We ran rev-vdW-DF2 on the reaction RuO(cod)* → Ru(cod)* + O* on Ru(0001) (cod: 1,5-cyclooctadiene) (remark: this method puts whole depositions too far uphill) and found that its reaction energy (each species adsorbed separately) is -0.16 eV.
When the reaction MoCp2Cl2* → MoCpCl2* + (Cp)* on Mo(110) is calculated with optB88-vdW//rev-vdW-DF2 (remark: the same calculation in rev-vdW-DF2 missed its lab check; the path may rise further; it probably has a faster way to split; only an estimate, as no saddle converged; further bonds break past the saddle), the activation barrier from the adsorbed reactant is 0.08 eV and the energy of the transition state relative to the gas-phase reactant is -3.01 eV.
When the bimolecular gas-phase exchange WF$_6$ + Al(CH$_3$)$_2$Cl → WClF$_5$ + Al(CH$_3$)$_2$F is calculated with ωB97X-D3(BJ), the reaction entropy at 298 K and 1 bar is 16.8 J/(mol K) and the zero-point contribution to the reaction enthalpy is -0.8 kJ/mol.
We ran HSE06 ΔSCF on r2SCAN+rVV10 geometries on an Ir atom (in C10H14IrO4; bonded to 4 O, and to Si of the surface) of the adsorbed product of the step Si-H* + Ir(acac)3 → Si-Ir(acac)2* + Hacac on H–Si(100)(2×1) with one Si–H bond per dimer atom (adsorbed at an areal density of 0.85/nm²) (remark: its lab check passed, but had no case like this; its calibration, in a metal, may not carry over; the product may have lower forms; less sure for a transition metal in a compound) and found that its core-level Ir 4f7/2 binding energy (from the vacuum level of the adsorbate-free surface, calibrated to one measured line) is 66.07 eV.
When a struck Si lattice atom in SiGe (No. 216) (one simulation of a primary knock-on atom with 4 bonds to germanium, 0 K cell of 144 atoms, launched with 9.95 eV roughly 3° off [-1-1-1] and 68° from head-on toward a bonded neighbor, launch line passing 2.1 Å from the germanium atom 4.1 Å ahead) is calculated with r2SCAN molecular dynamics, the time of the highest potential energy is 286.2 fs, the distance of the struck atom from its site (at the highest potential energy) is 5.06 Å, the closest Ge-Ge approach in the cell is 2.83 Å, the closest Ge-Si approach in the cell is 2.24 Å and the closest Si-Si approach in the cell is 2.39 Å.
We ran DFT (r2SCAN) on an O atom (bonded to 1 In and 3 Ga; to 1 In and 2 Ga without the defect; 3.41 Å from the defect) at an O vacancy (charge 0; the missing O was bonded to 1 In, 1 Ga and 2 Zn; nearest metals In at 1.7 Å, Ga at 1.7 Å, Zn at 2.4 Å, Zn at 2.8 Å and In at 3.6 Å) in amorphous InGaZnO$_4$ (a-InGaZnO$_4$) (remark: not checked against measurements; a learned potential made the glass; with the core hole its sign may differ) and found that its initial-state O 1s binding-energy shift (relative to its element's mean in the defect-free film) is -0.12 eV and its initial-state O 1s binding-energy shift (relative to the same atom without the defect) is 0.04 eV.
When polar orthorhombic HfO$_2$ doped with 6.25% Sc (cation-site basis) with both compensating (1.56%) and uncompensated (1.56%) vacancies on the O sites (unstressed, a single quasi-random Hf$_{30}$Sc$_2$O$_{62}$ supercell, uniform P reversal in which polar and spacer layers trade places) is calculated with DFT-PBEsol (remark: not checked against measurements), the energy of the reversed state relative to the start, with the dopants left in place is 10.1 meV per formula unit and the spontaneous polarization (half the charge switched along c) is 54.3 μC/cm².
When a C atom (in a molecule with no bond to the surface; bonded to N and 2 C; C-N 1.36 Å, C-C 1.40 to 1.41 Å) of intact adsorbed benzotriazole on α-cristobalite SiO$_2$(101) surface with 4.9 single silanol groups per nm² (adsorbed at an areal density of 0.61/nm²) is calculated with r2SCAN on r2SCAN+rVV10 geometries, the Bader charge of C (ground state) is 0.29 e, the Bader charge of C (with the core hole, counting its charge) is -0.79 e and the adsorbate's gain of Bader electrons with the core hole (which overstates the charge transfer) is 0.07.
When the reaction InCH3(g) → InCH3* (adsorption of a growth species) on clean arsenic-terminated silicon (001) surface, 2×1 (surface cell area 2.36 nm²) is calculated with HSE06-D3(BJ)//r2SCAN+rVV10 (remark: not checked against measurements; its electronic state is in doubt), the adsorption energy (negative if bound) is -1.25 eV.
We ran rev-vdW-DF2//r2SCAN+rVV10 on the reaction MoCl4* → MoCl3* + Cl* (further dissociation; following MoCl5 → MoCl4* + Cl*; the grafted Mo is bonded to seven Co of the surface) on bare Co(0001) surface (surface cell area 0.84 nm²) (remark: not checked against measurements; its electronic state is in doubt) and found that its reaction energy is 0.25 eV.
We ran r2SCAN+rVV10 on the reaction O-H* + HfCp(NMe2)3 → O-Hf(C5H5)(NMe2)2* + HNMe2 (HfCp(NMe2)3 = (cyclopentadienyl)tris(dimethylamido)hafnium) at a full inhibitor layer of ethanethiol (bound by EtSH + OH* → C2H5S* + H2O; 3.3 per nm²) on amorphous HfO$_2$ with 6.7 OH per 100 Å² of surface (1.19 nm² surface unit cell) (remark: a surface atom is drawn up, over an unknown barrier; an unconfirmed saddle; one patch of a glass that a learned potential made) and found that its Bader charge of the reacting O atom at the transition state is -1.31 e, its Bader charge of the reacting H atom at the transition state is 0.57 e, its Bader charge of the reacting Hf atom at the transition state is 2.44 e and its Bader charge of the reacting N atom at the transition state is -1.24 e.
When a freestanding ZrO$_2$ membrane with (001) faces and 12 cation layers, derived from the polar oIII polymorph (Pca2_1) (P along c, adsorption of 1 OH⁻ on the P+ surface and 1 H⁺ on the P− surface per 27 Å²) is calculated with r2SCAN+rVV10 (remark: not checked against measurements; sensitive to the arrangement of H), the vacuum level at the polarization's positive face minus that at its negative face is 0.34 eV.